- α-cristobalite SiO2(101) surface with 4.9 single silanol groups per nm², band of the skeletal bend at N bonded to two C and Mo (mixed with the skeletal bend at Mo bonded to three N and O; torsion of CH3 bonded to N; one mode per cell) at the reacting site after the step O-H* + Mo(NMe2)4 → O-Mo(NMe2)3* + HNMe2, in-plane cell area of 1.6 nm²: DFT (PBEsol) (remark: not checked against measurements; the product may have lower forms; less sure, as it couples to atoms that were held) IIR per cell (E ⊥ surface) 2.6 km/mol